1. Zr2PTe2 (R-3m): r²SCAN+rVV10 interband imaginary permittivity ε″ at 0.5 eV 20, interband imaginary permittivity ε″ at 0.75 eV 14, interband imaginary permittivity ε″ at 1 eV 7.4, interband imaginary permittivity ε″ at 1.25 eV 6.5, interband imaginary permittivity ε″ at 1.5 eV 6.7, interband imaginary permittivity ε″ at 2 eV 12